Calculated properties

* Au₄Zn intermetallic (R3̄m), +2.4% (0001) biaxial strain, out-of-plane dimension fixed: DFT-PBE mean nearest-neighbour distance 2.850 Å, shortest Zn nearest-neighbour distance 2.754 Å, longest center-to-vertex distance in the Zn coordination polyhedron 2.999 Å
* Ba₂SnTiO₆ (barium tin titanium oxide) (P4/mmm), +1% (110) biaxial strain, out-of-plane dimension fixed: DFT-PBE mean nearest-neighbour distance 2.206 Å, shortest O nearest-neighbour distance 1.985 Å, longest center-to-vertex distance in the O coordination polyhedron 2.154 Å